First-principles data

With LAK on r²SCAN geometries, we obtain for a Ga atom (neighbours O at 1.81, 1.81 and 1.91 Å; H at 1.60 Å; nearest metal Zn at 2.72 Å; 1.6 Å from the defect) at an O vacancy holding two H (charge 0; as two H on metals; the missing O was bonded to 1 In, 2 Ga and 1 Zn; nearest metals Ga at 1.8 Å, Ga at 2.1 Å, In at 2.1 Å, Zn at 2.6 Å and Zn at 3.6 Å) in amorphous In-Ga-Zn oxide (In:Ga:Zn = 1:2:1) (remark: such values missed their lab check; a learned potential made the glass; the sign means little, as η is near 1) a ⁷¹Ga quadrupole coupling C_Q (eQV_zz/h) of 19.4 MHz and a η$_{Q}$ of 0.99.

Calculations on a Ga atom (bonded to 5 O at 1.88 to 2.02 Å) in amorphous Ga-Zn oxide (Ga:Zn = 1:1) (defect-free, quenched sample 2) with r²SCAN with semicore states (remark: such values missed their lab check; a learned potential made the glass; the sign means little, as η is near 1) yield a ⁷¹Ga quadrupole coupling C_Q (eQV_zz/h) of 14.1 MHz.

Calculations on a Ga atom (bonded to 5 O and 1 H; to 5 O without the defect; 1.74 Å from the defect) at an O vacancy holding one H (charge +1; as H on metal; the missing O was bonded to 3 Ga; nearest metals Ga at 1.7 Å, Ga at 1.9 Å, Ga at 2.1 Å, Ga at 3.3 Å and Ga at 3.4 Å) in amorphous Ga$_{2}$O$_{3}$ (a-Ga$_{2}$O$_{3}$) with r2SCAN meta-GGA (remark: such values missed their lab check; a learned potential made the glass) yield a ⁷¹Ga quadrupole coupling C_Q (eQV_zz/h) of -15.8 MHz and a η$_{Q}$ of 0.49.

With HSE06 on r²SCAN geometries, we obtain for a Ga atom (with a share of the trapped electrons; neighbours O at 1.84, 1.91 and 1.92 Å; nearest metal In at 2.62 Å; 1.52 Å from the defect) at an O vacancy (charge 0; the missing O was bonded to 2 In and 1 Ga; nearest metals Ga at 1.5 Å, In at 1.7 Å, In at 2.7 Å, Ga at 3.1 Å and Ga at 3.2 Å) in a-In-Ga-O (cation ratio In:Ga = 1:1) (remark: such values missed their lab check; a learned potential made the glass) a ⁷¹Ga quadrupole coupling C_Q (eQV_zz/h) of -18.0 MHz and a η$_{Q}$ of 0.29.

Calculations on a Ga atom (bonded to 4 O at 1.83 to 1.86 Å) in low-density a-InGaZnO$_{4}$ model with ρ = 4.75 g·cm⁻³ (defect-free, quenched sample 3) with r²SCAN with semicore states (remark: such values missed their lab check; a learned potential made the glass) yield a ⁷¹Ga quadrupole coupling C_Q (eQV_zz/h) of 17.2 MHz.

Calculations on a Ga atom (bonded to 5 O; to 4 O without the defect; 2.36 Å from the defect) at interstitial H (charge -1; as a hydroxyl; nearest metals Ga at 2.4 Å, Zn at 2.6 Å, In at 3.0 Å, Ga at 3.1 Å and Zn at 3.3 Å) in amorphous In-Ga-Zn oxide (In:Ga:Zn = 1:3:2) with HSE06 on r²SCAN geometries (remark: such values missed their lab check; a learned potential made the glass; metals trap two of the electrons, and in HSE06 such forms are almost never as stable as charge +1; includes a lasting rearrangement of the glass) yield a ⁷¹Ga quadrupole coupling C_Q (eQV_zz/h) of 15.5 MHz.

Calculations on a Ga atom (bonded to 5 O; 3.54 Å from the defect) at interstitial H (charge -1; as H on metal; nearest metals In at 2.0 Å, Ga at 2.1 Å, In at 2.2 Å, Ga at 2.6 Å and Ga at 3.0 Å) in amorphous In-Ga-Zn oxide (In:Ga:Zn = 2:2:1) with r2SCAN meta-GGA (remark: such values missed their lab check; a learned potential made the glass; usually not the lowest form at this charge) yield a ⁷¹Ga quadrupole coupling C_Q (eQV_zz/h) of -10.6 MHz and a η$_{Q}$ of 0.45.

With LAK on r²SCAN geometries, we obtain for a Ga atom (bonded to 4 O; 3.52 Å from the defect) at an O vacancy holding two H (charge +2; as one H on metal and a hydroxyl; the missing O was bonded to 1 In, 1 Ga and 2 Zn; nearest metals Ga at 1.9 Å, Zn at 2.0 Å, Zn at 2.2 Å, In at 3.1 Å and Ga at 3.5 Å) in amorphous In-Ga-Zn oxide (In:Ga:Zn = 1:3:6) (remark: such values missed their lab check; a learned potential made the glass) a ⁷¹Ga quadrupole coupling C_Q (eQV_zz/h) of 20.7 MHz.